Computed values

W2Co5Ir5 in Pmma (2 + 2 superlattice) was studied in r²SCAN, where its average DOS within approximately ±0.4 eV of the Fermi level equals 0.864 states/eV per atom, its spin polarization near the Fermi level equals -25.72 % and its maximum site-projected spin moment equals 1.596 μ_B.